Simulation summary

According to r2SCAN+U+rVV10, monoclinic Fe2CrBr8 [#8] has an EFG tensor eigenvalue V_zz for Cr of 0.51 ×10²¹ V/m², an asymmetry parameter of the electric field gradient at Cr of 0.19, a modulus of the chromium nuclear quadrupole coupling e²Qq/h of 1.84 MHz and a frequency of the uppermost Cr NQR line of 0.923 MHz. According to r2SCAN, Ir-193 Moessbauer spectrometry of hexagonal LaIr3Al2 [#191] has an isomer shift at Ir nuclei with respect to a metallic Ir absorber of 0.30 mm/s. According to r2SCAN+rVV10, monoclinic C16H20BrN [#4] has a conduction-band effective mass of 7.30 m_0. At the r2SCAN+U+rVV10 level, trigonal Cs3KCr2Br9 [#164] shows a m_h (∥ ab) of 1.2 m_0 and a hole effective mass along the c axis of 1.6 m_0. At the HSE06 level, monoclinic C14H16O2 [#4] shows a calculated minimum direct band gap of 5.16 eV and a calculated band-gap energy (incl. SOC) of 5.16 eV. At the r2SCAN level, tetragonal Ca2Cu4AuGe3 [#115] shows a volume of 17.6 A^3/atom. At the r2SCAN level, monoclinic Ba2Pd6SbTe [#12] shows a L* of 75, an a* coordinate in CIELAB color space of 0.00, a CIELAB b* of 0.00 and a C* (CIELAB color) of 0.00. According to r2SCAN, triclinic Ca3Co3N5 [#2] has a stiffness coefficient c45 of 6.0 GPa, a stiffness coefficient c46 of -13.4 GPa and a stiffness coefficient c56 of -5.8 GPa. At the r2SCAN shifted to the HSE06 gap level, monoclinic Y(OH)Se [#11] shows a refractive index at 589 nm normal to the ab plane of 2.20, a n_b(589 nm) of 2.24 and a refractive index for 589 nm light polarised parallel to the a-axis of 2.49. At the r2SCAN level, orthorhombic WO3 [#60] shows a mean Bader atomic volume of tungsten of 9.0 Å³ and a mean Bader atomic volume of oxygen of 14.6 Å³. According to r2SCAN+rVV10, monoclinic CsNaIn2I4 [#10] has an electron density-of-states effective mass of 0.49 m_0, an effective density of states at the conduction band edge at room temperature of 8.6e+18 per cm³, an E_CB2 − E_CB1 of 0.74 eV, a m_h* of 1.3 m_0, a m_dh* of 1.8 m_0 and a 300 K effective density of valence-band states N_V of 6e+19 per cm³. According to r2SCAN+rVV10, monoclinic C3H6NNaO4 [#14] has an EFG tensor eigenvalue V_zz for Na of -0.61 ×10²¹ V/m², an asymmetry parameter of the electric field gradient at Na of 0.46, a modulus of the sodium nuclear quadrupole coupling e²Qq/h of 1.53 MHz, a frequency of the uppermost Na NQR line of 0.789 MHz, an EFG tensor eigenvalue V_zz for N of -11.9 ×10²¹ V/m² and an asymmetry parameter of the electric field gradient at N of 0.46.